Calculated properties

When sulfur substituted for silicon at the (114)[1-10] symmetrical tilt grain boundary in C11b-structured MoSi₂ (most open Si substitutional site, solute coverage 1/0.81 nm⁻²) is calculated with r2SCAN (remark: not checked against measurements), the E_seg relative to a substitutional site in bulk MoSi₂ (negative if bound) is -1.19 eV.